With HSE06 on r2SCAN geometries, we obtain for an O atom (bonded to 1 In and 2 Ga; 2.77 Å from the defect) at an O vacancy (charge 0; the missing O was bonded to 3 In and 1 Ga; nearest metals In at 1.7 Å, In at 2.2 Å, Ga at 2.2 Å, In at 2.3 Å and Ga at 3.5 Å) in amorphous form of InGaZnO₄ (remark: such values missed their lab check; a learned potential made the glass; it may ionize in a larger cell; the sign means little, as η is near 1) a quadrupole coupling C_Q of ¹⁷O of -4.49 MHz. With LAK on r2SCAN geometries, we obtain for an O atom (bonded to 1 In, 2 Ga and 1 Zn; 3.18 Å from the defect) at an O vacancy holding two H (charge +2; as one H on metal and a hydroxyl; the missing O was bonded to 3 In; nearest metals In at 2.0 Å, In at 2.2 Å, In at 2.2 Å, Ga at 3.0 Å and Zn at 3.1 Å) in amorphous oxide with a metal composition of In:Ga:Zn = 4:2:3 (remark: such values missed their lab check; a learned potential made the glass) a quadrupole coupling C_Q of ¹⁷O of -1.60 MHz.